With rev-vdW-DF2, we obtain for the band of the Si-O stretch of OH bonded to Mo and Si (one mode per cell) at the reacting site after the step O-MoOCl3* + H → O-MoOCl2* + HCl (earlier: MoOCl4 binds at O-H and loses Cl as HCl) on α-cristobalite SiO2(101) with 4.9 single silanols per nm² (1.6 nm² cell) (remark: the product may have lower forms) a mean length of the stretching bonds of 1.684 Å.